Simulation summary

| formula | symmetry | case | experiment | functional | remark | result |
|---|---|---|---|---|---|---|
| CoNi2Pd | No. 12 | - | - | GGA-PBEsol | - | N(E) within ~0.2 eV of EF 1.188 states/eV per atom; avg. Fermi velocity vF 2.667 10⁵ m/s; spin polarization around the Fermi energy -74.29 %; largest local magnetic moment (spin contribution) 1.817 μB |
| NaSe6Ti3 | No. 164 | - | - | DFT-LDA | - | N(E) within ~0.2 eV of EF 0.452 states/eV per atom |
| HfMoN2 | No. 129 | - | - | TPSS | - | N(E) within ~0.2 eV of EF 0.626 states/eV per atom |
| gold | No. 225 | - | shear modulus 27 GPa (approximate value), Young's modulus 80 GPa (fcc, 293 K), C11 196 GPa (single crystal), C12 162.98 GPa (single crystal, 296.5 K) | GGA-PBEsol | - | N(E) within ~0.2 eV of EF 0.284 states/eV per atom; avg. Fermi velocity vF 13.36 10⁵ m/s; arithmetic mean of the Voigt and Reuss shear moduli 23.88 GPa; VRH Young's modulus 68.51 GPa; C11 192.8 GPa; C12 166.1 GPa |
| AuPb2Sn2 | No. 37 | -1% (001) biaxial strain | - | GGA-PBEsol | - | N(E) within ~0.2 eV of EF 0.466 states/eV per atom; E(ε) − E(0) 1.046 meV/atom; mean biaxial stress (tension positive) -0.729 GPa |
| Ag2CoCu | No. 10 | -1.6% (010) biaxial strain | - | optB88-vdW | - | N(E) within ~0.2 eV of EF 0.919 states/eV per atom; avg. Fermi velocity vF 2.862 10⁵ m/s; spin polarization around the Fermi energy -67.90 %; largest local magnetic moment (spin contribution) 1.448 μB |
| Co2Fe3V3 | No. 115 | +1% biaxial strain parallel to (001), zero out-of-plane strain | - | r2SCAN meta-GGA | doubtful | N(E) within ~0.2 eV of EF 0.366 states/eV per atom; spin polarization around the Fermi energy 37.70 %; largest local magnetic moment (spin contribution) 2.808 μB |
| Ag5CuSn2 | Pmm2 | +2.4% uniaxial strain along [100], other dimensions held | - | WC | - | N(E) within ~0.2 eV of EF 0.279 states/eV per atom |
| tantalum digermanide | No. 139 | under an applied pressure of 3 GPa | - | PW91 | - | N(E) within ~0.2 eV of EF 0.280 states/eV per atom; avg. Fermi velocity vF 7.781 10⁵ m/s |
| Mo3Nb | No. 221 | - | - | TPSS | - | N(E) within ~0.2 eV of EF 1.554 states/eV per atom; avg. Fermi velocity vF 3.621 10⁵ m/s |
| CCo3Fe3Ga2 | No. 99 | -1% (001) biaxial strain | - | GGA-PBE | - | N(E) within ~0.2 eV of EF 0.686 states/eV per atom; spin polarization around the Fermi energy -61.44 %; largest local magnetic moment (spin contribution) 2.435 μB |
| CuMg2O3 | No. 71 | - | - | GGA-PBE | - | N(E) within ~0.2 eV of EF 0.120 states/eV per atom |